Computed values

the isolated neutral Ar–W diatomic system (most stable electronic state found, E = 0 for the dissociated atoms) was studied in scalar-relativistic ωB97M-V (remark: not checked against measurements; lacks spin-orbit coupling, which matters here), where its potential energy of interaction with the atoms 2.8 Å apart equals 0.263 eV, its potential energy of interaction with the atoms 3 Å apart equals 0.160 eV and its potential energy of interaction with the atoms 3.25 Å apart equals 0.092 eV.

Within ωB97M-V//r²SCAN+rVV10, the reaction O-H* + Ru(tmm)(CO)3 → O-Ru(CO)3(tmm·H)* (Ru(tmm)(CO)3 = tricarbonyl(trimethylenemethane)ruthenium) at a full inhibitor layer of 2,2,6,6-tetramethyl-3,5-heptanedione (enol) (bound by Hthd + OH* → C11H19O2* + H2O; 1.4 per nm²) on amorphous SiO2 with 4.1 OH per nm² (1.45 nm² cell) (remark: not checked against measurements; one patch of a glass that a learned potential made; the reference layer relaxed to a lower form; the slab has a lower form) is found to have an E(adsorbed products) − E(separated reactants) of 0.35 eV.

Within LAK on r²SCAN geometries, GaAs (space group F-43m) doped with C to 1.4×10²¹ cm⁻³ (6.25% substitution of Ga) (neutral dopants on a regular lattice, r2SCAN cell of the dopant-free crystal, SOC off) (remark: not checked against measurements; its carriers are neither clearly free nor bound) is found to have a calculated minority-spin in-gap impurity band centroid above the valence band edge of 1.30 eV, a calculated E_bottom(in-gap impurity band, minority spin) − E_VBM of 0.59 eV, a calculated energy from the top of the valence band to the top of the minority-spin impurity band within the bandgap of 1.49 eV, an occupancy of the minority-spin in-gap impurity band of 35 %, a C site-projected character of the minority-spin impurity band (IB) within the bandgap of 18 % and a proportion of the impurity-induced minority-spin gap states on the carbon atom's nearest neighbours of 33 %.

gaseous GeH3F (name: fluorogermane) was studied in ωB97X-D3(BJ), where its zero-point energy EZP equals 0.701 eV, its ω_min (harmonic) equals 639 cm^-1 and its highest normal-mode frequency (harmonic) equals 2219 cm^-1.

Within PBE0-D3(BJ)//ωB97X-D3(BJ), gaseous Mo(OHCH2O)(OH)I2 (remark: the singlet is spin-contaminated, so the true gap may be twice this) is found to have a singlet–triplet gap (ES − ET) of 38.1 kJ/mol.

Within r²SCAN, a Ga atom (neighbours O at 1.84, 1.84, 1.87 and 1.88 Å; nearest metal Ga at 3.02 Å; 2.66 Å from the defect) at interstitial H (charge 0; as H on metal; nearest metals Zn at 1.8 Å, Zn at 2.3 Å, Zn at 2.4 Å, Ga at 2.7 Å and Ga at 2.8 Å) in amorphous Ga-Zn oxide (Ga:Zn = 1:2) (remark: a learned potential made the glass; the structure isn't a minimum in HSE06; this form is never the stable one in HSE06) is found to have an integrated s spin density within the atom's PAW sphere of -0.002 electrons, a np↑ − np↓ within the atomic PAW sphere of -0.004 electrons and a d-orbital spin population in the atom's PAW sphere of 0.000 electrons.

H diffusion in bulk fcc Ag was studied in r²SCAN (remark: this method missed its lab check), where its E(substitutional H) − E(most stable H state there) equals 0.67 eV and its excess energy of H on an interstitial site over the most favorable H configuration there equals 0.00 eV.

The reaction O-[C3H9Si]* + MoCl5 → O-MoCl4* + [C3H9Si]Cl at a full inhibitor layer of (dimethylamino)trimethylsilane (bound by SiMe3(NMe2) + H* → SiC3H9* + C2H7N; 2.8 per nm²) on OH-covered Cu2O(100) (5.6 bridging OH per nm²), a model for native Cu oxide (1.43 nm² supercell) was studied in r²SCAN+rVV10 (remark: not checked against measurements), where its energy of the separated products relative to the separated reactants equals -1.61 eV.

Ru(Me-amd)2(CO) adsorbed on Ru(0001) (Me-amd: N,N'-dimethylacetamidinate) was studied in rev-vdW-DF2, where its net charge of the adsorbed species by Bader analysis equals -0.77 e, its adsorbate-induced work function change, one adsorbate per 1.59 nm² equals -0.84 eV and its highest adsorbate normal-mode frequency (harmonic approximation) equals 3035 cm^-1.

the V_O+H complex in a-InGaO with In:Ga = 3:1 (charge state +1, H–Ga bond 1.81 Å, H–In bonds 1.96 and 2.23 Å, shortest H–O distance 2.44 Å) was studied in r²SCAN (remark: a learned potential made the glass; this method's wavenumbers just missed their lab check), where its highest H vibrational frequency in the harmonic approximation equals 1251 cm^-1 and its Bader atomic charge of H equals -0.50 e.

Within LAK ΔSCF on r²SCAN geometries, an O atom (neighbours Zn at 1.98 Å (which has 3 O), Zn at 1.98 Å (4 O), In at 2.09 Å (5 O), In at 2.18 Å (6 O); 2.69 Å from the defect) at an O vacancy holding two H (charge 0; as two H on metals; the missing O was bonded to 1 In and 3 Zn; nearest metals Zn at 1.9 Å, Zn at 2.1 Å, Zn at 2.3 Å, In at 2.6 Å and Zn at 3.1 Å) in amorphous 1:1:4 indium-gallium-zinc oxide (remark: not checked against measurements; a learned potential made the glass) is found to have an O 1s BE shift vs. mean O BE of the defect-free film of 0.45 eV.

Within HSE, the Li(Zr) defect in t-zirconia (remark: a further charge may be stable) is found to have a maximum stable charge state, q_max of 2 e and a lowest thermodynamically stable charge state of -3 e.

Within transition-state theory with Eckart tunneling on ωB97M-V//ωB97X-D3(BJ), the gas-phase ligand exchange MoO2Br2 + SiCl4 → MoO2BrCl + SiBrCl3 (remark: not checked against measurements) is found to have a log₁₀ of the second-order rate constant (cm³ molecule⁻¹ s⁻¹) in the infinite-pressure limit at 100 °C of -33.4, a log₁₀ of the second-order rate constant (cm³ molecule⁻¹ s⁻¹) in the infinite-pressure limit at 200 °C of -29.5, a log₁₀ of the second-order rate constant (cm³ molecule⁻¹ s⁻¹) in the infinite-pressure limit at 300 °C of -27.0 and a log₁₀ of the second-order rate constant (cm³ molecule⁻¹ s⁻¹) in the infinite-pressure limit at 400 °C of -25.2.

the gas-phase reaction InBr3(C2H4) → InBr3 + C2H4 was studied in a collision-limit estimate on ωB97M(2)//PBE0-D3(BJ) (remark: not checked against measurements), where its log10 of the upper limit to the high-pressure-limit rate constant (s⁻¹) at 200 °C equals 11.4, its log10 of the upper limit to the high-pressure-limit rate constant (s⁻¹) at 300 °C equals 12.3 and its log10 of the upper limit to the high-pressure-limit rate constant (s⁻¹) at 400 °C equals 13.0.

Within transition-state theory on PBEsol with r²SCAN+rVV10's prefactor, a single Mn atom adsorbed on clean AlN(10-10) (remark: the same calculation in r2SCAN+rVV10 missed its lab check on barriers) is found to have a rate constant k_hop(25 °C) per path, easiest direction of 8.9e+06 s⁻¹, a rate constant k_hop(100 °C) per path, easiest direction of 1.1e+08 s⁻¹, a rate constant k_hop(250 °C) per path, easiest direction of 2e+09 s⁻¹ and a rate constant k_hop(400 °C) per path, easiest direction of 9.9e+09 s⁻¹.

Within r²SCAN, the (130) twin grain boundary in monoclinic HfO2 (remark: not checked against measurements; a lower structure may exist) is found to have a work of separation W_sep to relaxed, clean crystal surfaces of 3.50 J m⁻².

A full inhibitor layer of butanethiol (bound by BuSH → C4H9S* + ½ H2) on bare TiN(100) (1.78 nm² cell, 5.6 molecules per nm²) was studied in rev-vdW-DF2//r²SCAN+rVV10 (remark: r2SCAN+rVV10 missed its lab check on layers' densities and losses; its electronic state is in doubt), where its mean reaction energy, ΔE_rxn, per molecule equals -1.26 eV and its reaction energy for re-adsorption of the most weakly bound molecule equals -0.77 eV.

An O atom (neighbours Ga at 1.87 Å (which has 4 O), Zn at 1.90 Å (3 O), Zn at 1.99 Å (4 O), In at 2.36 Å (5 O); 2.94 Å from the defect) at an O vacancy (charge +2; the missing O was bonded to 1 Ga and 2 Zn; nearest metals Zn at 2.6 Å, Zn at 2.8 Å, Zn at 2.9 Å, Ga at 2.9 Å and Ga at 3.5 Å) in InGaZnO4 (amorphous) was studied in HSE06 ΔSCF on r²SCAN geometries (remark: not checked against measurements; a learned potential made the glass; without the cell's charged background, about 0.2 eV higher per unit of positive charge), where its O 1s BE shift vs. mean O BE of the defect-free film equals 0.87 eV.

polar orthorhombic (Pca21) HfO2 with Sc on 12.5% of the cation sites and Nb on 12.5% of the cation sites (stress-free, one quasi-random Hf24Sc4Nb4O64 cell) was studied in r²SCAN+rVV10, where its CN_eff(Sc) equals 6.6, its average length of bonds to Sc equals 2.151 Å, its CN_eff(Hf) equals 6.8, its average length of bonds to Hf equals 2.127 Å, its CN_eff(Nb) equals 6.5 and its average length of bonds to Nb equals 2.040 Å.

Within GGA-PBEsol, wurtzite-phase Al0.75Sc0.25N in which phosphorus occupies 8.33% of the anion positions (fully relaxed Al36Sc12P4N44 supercell, one special quasi-random structure) (remark: not checked against measurements) is found to have a lattice constant a of 3.295 Å and a cell parameter c of 5.027 Å.

The F(As) defect in zinc-blende indium arsenide (neutral charge state, relaxed off-site F, interstitial-vacancy-like configuration) was studied in HSE06 (partly with r²SCAN force constants) + T-matrix (remark: not checked against measurements; rough, as a distortion around the defect is nearly unstable), where its resonant frequency of phonon–defect scattering equals 2.7 THz.

wurtzite GaN with 4.17% Mg and 2.08% Ta on the cation sublattice (fully relaxed Ga45Mg2TaN48 supercell, one special quasi-random structure) was studied in HSE (remark: not checked against measurements), where its c-axis longitudinal acoustic velocity with piezoelectric stiffening equals 7.93 km s⁻¹.

The Sr(Sn) defect in zinc orthostannate (space group P4122, no. 91) was studied in HSE (remark: this charge state isn't settled), where its shortest Sr–O bond length, q = +2 equals 2.29 Å, its Δr(Sr) from the lattice site, q = +2 equals 2.10 Å, its shortest Sr–O bond length, q = 0 equals 2.30 Å, its Δr(Sr) from the lattice site, q = 0 equals 0.30 Å, its shortest Sr–O bond length, q = -1 equals 2.30 Å and its Δr(Sr) from the lattice site, q = -1 equals 0.20 Å.

Within PBE0-D3(BJ)//ωB97X-D3(BJ), the splitting of a free BFCl2 molecule into neutral BCl2 and F fragments (remark: not checked against measurements) is found to have a BDE at 0 K of 6.91 eV.

Within HSE06 on r²SCAN geometries, an O atom (neighbours Zn at 2.00 Å (which has 4 O), In at 2.09 Å (5 O), In at 2.20 Å (5 O), In at 2.45 Å (6 O); 2.23 Å from the defect) at an O vacancy (charge +2; the missing O was bonded to 2 In, 1 Ga and 1 Zn; nearest metals Zn at 2.0 Å, In at 2.3 Å, In at 2.4 Å, Ga at 2.5 Å and Ga at 2.7 Å) in amorphous 4:2:3 indium-gallium-zinc oxide (remark: such values missed their lab check; a learned potential made the glass) is found to have a NQCC C_Q for ¹⁷O of 3.10 MHz and a η (EFG) of 0.61.

Within r²SCAN+rVV10, one Mo atom on free-standing graphene with a Stone-Wales defect (remark: not checked against measurements; assumes that the spin changes freely) is found to have a penetration barrier through the sheet from the landing site of 2.98 eV.

Within GGA-PBEsol, the N(Si) defect in α-molybdenum disilicide (space group I4/mmm, no. 139) (remark: not checked against measurements) is found to have a ΔE^f (hydrostatic, ΔV/V0 = -1.5%) of -58 meV, a ΔE^f (hydrostatic, ΔV/V0 = +1.5%) of 52 meV, a change in defect formation energy at -2% biaxial strain in the (001) plane of -512 meV, a change in defect formation energy at +2% biaxial strain in the (001) plane of 434 meV, a ΔEf at -1% strain under uniaxial stress along [100] of -95 meV and a ΔEf at +1% strain under uniaxial stress along [100] of 83 meV.

The In(Si) defect in silicon carbodiimide nitride (space group Aea2, no. 41) was studied in r²SCAN with HSE06 band edges + a polaron self-interaction correction (remark: the host's gap may be too narrow; this method missed its lab check), where its acceptor level (0/1−) above Ev equals 1.28 eV and its acceptor level (0/1−) below Ec equals 4.49 eV.

Within GGA-PBEsol, the tetragonal (P42/nmc) phase of HfO2 with cation-site La on 6.25% of cation sites and anion-site F on 3.12% of anion sites (fully relaxed Hf30La2O62F2 supercell, one special quasi-random structure) (remark: the same calculation in r2SCAN+rVV10 missed its lab check; the tetragonal cell is distorted, and is tetragonal only on average; linear only in small fields; functionals disagree widely) is found to have a mean static dielectric constant at fixed strain of 34.4, a smallest principal static relative permittivity, strain-clamped of 19.4, an intermediate principal component of the static permittivity tensor (clamped) of 36.6 and a largest eigenvalue of the static dielectric tensor at fixed strain of 47.1.

Within GGA-PBEsol, wurtzite Al0.75Sc0.25N with 8.33% La on the cation sublattice ((0001) film, +1% epitaxial strain, one Al32Sc12La4N48 SQS supercell, single-domain state) (remark: not checked against measurements) is found to have a C11 of 248 GPa, a C12 of 130 GPa, a C13 of 117 GPa, a C33 of 195 GPa and a C44 of 82 GPa.

the isolated neutral Mo–Ir diatomic system (most stable electronic state found, E = 0 for the dissociated atoms) was studied in scalar-relativistic r²SCAN (remark: not checked against measurements), where its potential energy of interaction with the atoms 0.35 Å apart equals 10791.0 eV, its potential energy of interaction with the atoms 0.4 Å apart equals 7405.3 eV, its potential energy of interaction with the atoms 0.45 Å apart equals 5160.4 eV, its potential energy of interaction with the atoms 0.5 Å apart equals 3647.9 eV, its potential energy of interaction with the atoms 0.6 Å apart equals 1963.5 eV and its potential energy of interaction with the atoms 0.7 Å apart equals 1130.6 eV.

the pre-reactive complex for the oxidative addition reaction PtCl2(CO) + HCl → PtHCl3(CO) in the gas phase (in the singlet electronic state) was studied in ωB97X-D3(BJ), where its length of the Cl–H bond that is cleaved in the reaction equals 1.30 Å, its Mayer bond order (MBO) of the Cl–H bond cleaved during the reaction equals 0.90, its Pt–Cl distance (bond formed in the reaction) equals 2.40 Å, its Mayer bond order of the Pt–Cl bond formed in the reaction equals 0.44, its Pt–H distance (bond formed in the reaction) equals 2.73 Å and its Mayer bond order of the Pt–H bond formed in the reaction equals 0.00.